rhombohedral Y₈BTe₄Se₃ (R3̄m), phosphorus substituting for tellurium (site 1 of 2), 1/8 substitution; PBEsol; substitution energy 0.85 eV
trigonal PtNbS₄ (P3̄m1), bromine substituting for sulfur (next to 3 Nb), 1/16 substitution; r2SCAN+D3(BJ); density of states within about 0.4 eV of the Fermi level 0.303 states/eV per atom
monoclinic PdPtTe₄ (C2/m), (110) surface, film 11.9 angstroms in thickness; HISS; density of states within about 0.2 eV of the Fermi level 0.272 states/eV per atom
WPdNi6 (P4/mmm), Co substituting for Pd, 1 in 4; r2SCAN (remark: doubtful); substitution energy 0.15 eV
tetragonal ordered Hf₀.₈Zr₀.₂Co (P4/mmm), (110) surface, film 6.6 angstroms in thickness; PBEsol; largest spin moment on one atom 0.327 μB
orthorhombic Cr₂In₃ScO₁₂ (Amm2); HSE06; median energy of the optical transitions 6.883 eV
trigonal Bi₁₂Sn₃S₁₉Cl₂ (P31m), long dopant–dopant distance; r2SCAN+rVV10 (remark: doubtful); interaction energy of the pair (negative for attraction) 0.318 eV
monoclinic Y₆CSe₅ (C2/m), neutral interstitial selenium, supercell size: 36 atoms; rev-vdW-DF2; density of states within about 0.4 eV of the Fermi level 0.353 states/eV per atom
cubic Na₂KP (Fm3̄m), (110) surface, film 12.7 angstroms in thickness; HSE06; surface energy 0.43 J/m²
tetragonal SnPd₅Se (P4/mmm), neutral selenium monovacancy, 28-atom supercell, referenced to the pure elements; r2SCAN; defect formation energy 1.45 eV
tetragonal NiRu₂Nb (P4/mmm), hafnium substituting for niobium, 1/8 substitution; r2SCAN; density of states within about 0.4 eV of the Fermi level 0.800 states/eV per atom
tetragonal AlZnCa₄ (P4/mmm), (110) surface, film 7.8 angstroms in thickness; PBEsol; work function 3.08 eV
orthorhombic Zn₂Ca₂PbSrS₆ (Amm2); PBEsol (remark: doubtful); hole mass (harmonic mean over directions) 0.939 m_e
hexagonal InPdPtLa (P6̄m2), silver substituting for platinum, 1/8 substitution; MS1 (remark: doubtful: it includes the strain energy of another functional's geometry); substitution energy 0.98 eV
tetragonal PdRh₂Ti (P4/mmm); HISS; density of states within about 0.4 eV of the Fermi level 0.531 states/eV per atom
monoclinic SnVSe₄ (C2/m); PBEsol+DMFT; largest lasting moment of a d shell in the paramagnet 0.914 μB; largest instantaneous moment of a d shell 1.999 μB; mass enhancement of the quasiparticles 1.694
hexagonal LuFrO₂ (P6₃/mmc), neutral lutetium monovacancy, supercell size: 32 atoms; PBEsol+SOC (remark: doubtful: the moment doesn't fit the electron count, so bands are partly filled on this k-mesh); net spin moment of the cell 2.85 μB; largest spin moment on one atom 0.335 μB; largest orbital moment on one atom, in size 0.038 μB
BaSn5Te6 (C2/m), neutral Te vacancy (site 2 of 2), 36-atom cell; HSE06; calculated widest gap near the Fermi level 0.856 eV; calculated gap between filled and empty levels 0.856 eV
tetragonal Sn₅La₈Te (I4̄), neutral tin monovacancy (site 2 of 2), supercell size: 28 atoms; r2SCAN; mean outward shift of the defect site's first shell of neighbours 0.059 Å; largest shift of a host atom 0.155 Å
tetragonal GaNbZr (P4/nmm), (100) surface, film 3.8 angstroms in thickness; GAM (remark: doubtful: it includes the strain energy of another functional's geometry); surface energy 2.32 J/m²
orthorhombic ordered Sn₀.₅Ge₀.₅S₀.₅Se₀.₅ (Pmmn), (100) surface, film 8.0 angstroms in thickness; r2SCAN; electron affinity 3.84 eV
TaMo4S6Se4 (Cm), P substituting for Se (site 2 of 4), 1 in 8; r2SCAN+D3(BJ); lattice constant a 12.39 Å; lattice constant b 3.266 Å; lattice constant c 14.66 Å; mean distance from the doped site to its 3 nearest neighbours 2.401 Å; change in volume per atom -1.192 %
rhombohedral Ga₅Ba₆N (R3̄c), neutral gallium monovacancy (3-fold site), supercell size: 24 atoms; HSE06; density of states within about 0.4 eV of the Fermi level 0.439 states/eV per atom
rhombohedral ZnNaSeH (R3̄m), copper substituting for zinc, 1/8 substitution; PBEsol+SOC; net spin moment of the cell 0.923 μB; largest spin moment on one atom 0.272 μB; largest orbital moment on one atom, in size 0.011 μB
CsInBr3 (R-3), Ge substituting for In (site 1 of 2), 1 in 6; MACE-MPA-0 (machine-learned potential); substitution energy 0.87 eV
tetragonal Pt₅Co₄ (I4/mmm), iron substituting for platinum (next to 8 Co and 4 Pt), 1/15 substitution; r2SCAN; density of states within about 0.4 eV of the Fermi level 0.826 states/eV per atom; spin polarisation near the Fermi level -61.62 %; net spin moment of the cell 32.04 μB; largest spin moment on one atom 3.308 μB
tetragonal Al₅Ni (I4/mcm); r2SCAN; density of states within about 0.4 eV of the Fermi level 0.267 states/eV per atom
y-Y₂Si₂O₇, boron substituting for silicon (site 1 of 2), 1/8 substitution; PBEsol+U; net spin moment of the cell 1 μB; largest spin moment on one atom 0.435 μB
triclinic BiTeSe₄ (P1̄), 2D slab, 3-layer; LDA; density of states within about 0.2 eV of the Fermi level 0.584 states/eV per atom
tetragonal ZnLi₂SiS₄ (I4̄), (100) surface, film 5.5 angstroms in thickness; PET-OMat-S (machine-learned potential); surface energy 0.47 J/m²
monoclinic Cu₂BaSi (C2/m); HSE06; volume 21.7 Å³ per atom
monoclinic ZrSc₃O₆ (P2₁/m); PBEsol; elastic Debye temperature 658.3 K